First-principles data

transition-state theory on ωB97M-V//r2SCAN+rVV10 run on Cl-covered Si(001)-2×1 with rebonded SB steps, reaction H2(g) + Cl* → H* + HCl(g) (exchange with a surface group; the two bonds swap partners) at a surface Si atom that is rebonded to a step, 4.73 nm² cell (remark: not checked against measurements) finished: log10 of the rate in s⁻¹ per unoccupied site for gas-phase reactant at 1 Torr crossing the barrier at 400 °C = -10.7, log10 of the rate in s⁻¹ per unoccupied site for gas-phase reactant at 1 Torr crossing the barrier at 600 °C = -7.2, log10 of the rate in s⁻¹ per unoccupied site for gas-phase reactant at 1 Torr crossing the barrier at 800 °C = -5.1, log10 of the rate in s⁻¹ per unoccupied site for gas-phase reactant at 1 Torr crossing the barrier at 1000 °C = -3.5
r2SCAN on r2SCAN+rVV10 geometries run on amorphous SiO2 bearing 4.1 OH groups per square nanometer, reacted CO2 (inserted into a surface Si-O bond), coverage 0.69 per nm² (remark: one small patch, and a learned potential made the glass; the surface is metastable, as it has a lower form; other products may be lower) finished: change in vacuum level on adsorption (after minus before) = 0.14 eV
ωB97M-V//ωB97X-D3(BJ) run on gas-phase dissociative ionization e⁻ + Te(SiMe3) → Te⁺ + SiMe3 + 2 e⁻ (remark: not checked against measurements) finished: thermodynamic threshold energy at 0 K = 11.96 eV
DFT (PBEsol) run on L12 Rh3Zr, r2SCAN structure finished: Sharvin conductance per unit area through the (001) plane = 1.03 ×10¹⁵ S/m², Sharvin conductance per unit area through the (110) plane = 1.04 ×10¹⁵ S/m², Sharvin conductance per unit area through the (111) plane = 1.06 ×10¹⁵ S/m²